[r2SCAN+rVV10] Cr1 P1 Se4 in C2/m, at 300 K: a-axis phonon thermal conductivity κ_ph = 7.8 W/mK, κ_lat (b axis) = 5.0 W/mK, lattice thermal conductivity along [001] = 1.2 W/mK
[DFT-r2SCAN] GaNbO4 in C2/m, at 600 K: κ_ph = 4.6 W/mK, isotopically pure lattice thermal conductivity = 4.6 W/mK, lattice thermal conductivity at a grain size of 100 nm = 3.5 W/mK, lattice thermal diffusivity = 1.5 mm²/s, C_V per unit volume = 3.04 MJ/(m³ K), heat-capacity-weighted phonon–phonon linewidth in per cent of frequency = 5.3
[DFT-r2SCAN] CaZr(AsO4)2 in I-4m2, at 600 K: a-axis phonon thermal conductivity κ_ph = 3.8 W/mK, κ_lat (b axis) = 3.8 W/mK, lattice thermal conductivity along [001] = 5.7 W/mK
[r2SCAN+U] Mg6ZnVO8 in P4/mmm, at 300 K: a-axis phonon thermal conductivity κ_ph = 24 W/mK, κ_lat (b axis) = 24 W/mK, lattice thermal conductivity along [001] = 21 W/mK
[DFT-r2SCAN] monoclinic argentic oxide, at 300 K: a-axis phonon thermal conductivity κ_ph = 7.0 W/mK, κ_lat (b axis) = 5.3 W/mK, lattice thermal conductivity along [001] = 8.4 W/mK
[DFT-r2SCAN] ZrS (zirconium monosulfide) in P4/nmm, at 600 K (remark: metallic, and in good metals electrons carry most of the heat; the lattice part leaves out scattering by electrons, so may be too high): a-axis phonon thermal conductivity κ_ph = 3.2 W/mK, κ_lat (b axis) = 3.2 W/mK, lattice thermal conductivity along [001] = 0.83 W/mK
[DFT-r2SCAN] Ba1 O2 Pd1 in Cmcm, at 300 K: κ_ph = 7.1 W/mK, isotopically pure lattice thermal conductivity = 7.3 W/mK, lattice thermal conductivity at a grain size of 100 nm = 4.9 W/mK, lattice thermal diffusivity = 3.9 mm²/s, C_V per unit volume = 1.84 MJ/(m³ K), heat-capacity-weighted phonon–phonon linewidth in per cent of frequency = 2.3
[DFT-r2SCAN] Ba2 N3 W1 in P-1, at 300 K: a-axis phonon thermal conductivity κ_ph = 2.3 W/mK, κ_lat (b axis) = 2.4 W/mK, lattice thermal conductivity along [001] = 2.8 W/mK
[r2SCAN+rVV10] Bi2 Sr1 Te4 in R-3m, at 300 K: κ_ph = 1.9 W/mK, isotopically pure lattice thermal conductivity = 1.9 W/mK, lattice thermal conductivity at a grain size of 100 nm = 1.3 W/mK, lattice thermal diffusivity = 1.6 mm²/s, C_V per unit volume = 1.14 MJ/(m³ K), heat-capacity-weighted phonon–phonon linewidth in per cent of frequency = 1.9
[DFT-r2SCAN] C2 N4 O1 Y2 in C2/c, at 300 K: κ_ph = 4.6 W/mK, isotopically pure lattice thermal conductivity = 4.6 W/mK, lattice thermal conductivity at a grain size of 100 nm = 3.4 W/mK, lattice thermal diffusivity = 1.9 mm²/s, C_V per unit volume = 2.37 MJ/(m³ K), heat-capacity-weighted phonon–phonon linewidth in per cent of frequency = 2.0
[DFT-r2SCAN] MgZr4O9 in C2/m, at 600 K: κ_ph = 3.6 W/mK, isotopically pure lattice thermal conductivity = 3.6 W/mK, lattice thermal conductivity at a grain size of 100 nm = 3.2 W/mK, lattice thermal diffusivity = 1.1 mm²/s, C_V per unit volume = 3.24 MJ/(m³ K), heat-capacity-weighted phonon–phonon linewidth in per cent of frequency = 5.7
[DFT-r2SCAN] Na4BiPu3S8 in R-3m, at 300 K: κ_ph = 2.2 W/mK, isotopically pure lattice thermal conductivity = 2.2 W/mK, lattice thermal conductivity at a grain size of 100 nm = 1.5 W/mK, lattice thermal diffusivity = 1.3 mm²/s, C_V per unit volume = 1.64 MJ/(m³ K), heat-capacity-weighted phonon–phonon linewidth in per cent of frequency = 3.3